Simulation summary

tetragonal GaAgS2, with r2SCAN cell and atomic positions / r2SCAN with independent particles and G0W0's gap, at 589 nm / birefringence 0.0489 [measured: size of the birefringence 0.053 (single crystal, negative (ne < no))]
IrFeCa2O6 [C2/m] / r2SCAN+U / field gradient Vzz (Ir) -3.98 ×10²¹ V/m² / field gradient's asymmetry (Ir) 0.39 / quadrupole coupling size (Ir) 78.5 MHz / highest NQR line (Ir) 40.2 MHz
Y4N2S [C2/m] / r2SCAN / net magnetic moment 0.00 μB per atom
TlCsSe4 [Cm] / r2SCAN shifted to the HSE06 gap + spin-orbit coupling / direct absorption at 589 nm 19 per μm
Nb(110) grown on B4C(010) / r2SCAN+rVV10 / interface dipole -0.42 eV
AlZnSr6 [I4/mmm] / r2SCAN / net magnetic moment 0.00 μB per atom
Hg6NaF12 [R-3] / r2SCAN / quadrupole coupling size (Hg) 55.4 MHz / highest NQR line (Hg) 30.1 MHz
ZnGeAs2 [P-4m2] / HSE06 + spin-orbit coupling / undoped conductivity over relaxation time (a, 300 K) 0.16 ×10¹⁸ per Ω m s / undoped conductivity over relaxation time (a, 600 K) 1.3 ×10¹⁸ per Ω m s / undoped conductivity over relaxation time (a, 900 K) 3.5 ×10¹⁸ per Ω m s / undoped conductivity over relaxation time (c, 300 K) 0.12 ×10¹⁸ per Ω m s / undoped conductivity over relaxation time (c, 600 K) 0.99 ×10¹⁸ per Ω m s / undoped conductivity over relaxation time (c, 900 K) 2.7 ×10¹⁸ per Ω m s